crystal  symmetry  case  method  surface energy γ [J m⁻²]
rhombohedral Zr<sub>2</sub>TaMoC<sub>4</sub>  R3m  (11-20) surface, 6.4 Å film  SevenNet-l3i5 (machine-learned potential)  2.42